[r2SCAN+rVV10] H/Si(100)-(2×1) with H-Si-Si-H dimers, etch step (*Si)2(*SiH)SiH + HCl(g) → (*Si)2SiHCl + *SiH2 (HCl breaking the Si-Si dimer bond; doped with P; P in place of a subsurface Si, two bonds from the site), cell area 1.18 nm² (remark: this method missed its lab check on barriers; a state is metallic, and so sensitive to the k-mesh; for very heavy doping, and the dopant's effect is uncertain by about 0.1 eV): E(TS) − E(adsorbed reactants) = 1.25 eV, ETS (relative to separated reactants) = 1.10 eV, reverse activation energy = 1.88 eV, overall activation barrier ΔE‡ (largest uphill difference between any state and a subsequent one) = 1.25 eV
[rev-vdW-DF2//r2SCAN+rVV10] amorphous SiO2 film surface with an areal OH density of 4.1/nm², reaction OH* + PhCOOH → C7H5O2* + H2O (PhCOOH = benzoic acid), surface cell area 1.45 nm² (remark: r2SCAN+rVV10 missed its lab check on barriers; an unconfirmed saddle; one patch of a glass that a learned potential made; the slab has a lower form): ETS − EIS, with the adsorbed state as initial state (IS) = 1.13 eV, apparent activation energy relative to the separated reactants = -0.22 eV
[rev-vdW-DF2//r2SCAN+rVV10] H/Si(001)-(2×1), reaction Ge (second layer) + Si (top layer) → Ge (top layer) + Si (second layer) (direct exchange between the top two layers; the two bonded atoms swap places directly, with no adatom or vacancy to help), 2.36 nm² supercell (remark: not checked against measurements; a bare dimer is flat rather than buckled in some state; a higher saddle may lie on the way): activation energy barrier (Ea) = 3.42 eV, reverse activation energy = 3.32 eV
[RPBE//r2SCAN+rVV10] bare Ru(0001) facet, reaction SiH2* → SiH* + H* (further dissociation; following SiH4 → SiH3* + H* and then SiH3* → SiH2* + H*; the grafted Si is bonded to three Ru of the surface), 1.01 nm² supercell (remark: not checked against measurements; a ligand had already left the adsorbed group, unlike in the equation; the saddle may be that of another motion; the starting fragment isn't quite the equation's): activation energy barrier (Ea) = 0.60 eV, reverse activation energy = 0.31 eV
[optB88-vdW//r2SCAN+rVV10] amorphous HfO2 film surface with an areal OH density of 6.7/nm², reaction O-H* + SiMe3(NEt2) → O-SiMe3* + HNEt2 (SiMe3(NEt2) = (diethylamino)trimethylsilane), surface cell area 1.19 nm² (remark: r2SCAN+rVV10 missed its lab check on barriers; one patch of a glass that a learned potential made; the saddle covers only part of the step): ETS − EIS, with the adsorbed state as initial state (IS) = 0.78 eV, apparent activation energy relative to the separated reactants = -0.42 eV
[HSE06-D3(BJ)//r2SCAN+rVV10] amorphous Si3N4 with 4.3×10¹⁴ cm⁻² NH2 and 4.3×10¹⁴ cm⁻² NH, reaction N-H* + BuCHCH2 → N-(BuCHCH2·H)* (BuCHCH2 = 1-hexene), surface cell area 1.16 nm² (remark: r2SCAN+rVV10 missed its lab check on barriers; its edge-sharing tetrahedra may be unusually reactive; one patch of a glass that a learned potential made; the slab has a lower form): ETS − EIS, with the adsorbed state as initial state (IS) = 2.27 eV, apparent activation energy relative to the separated reactants = 1.48 eV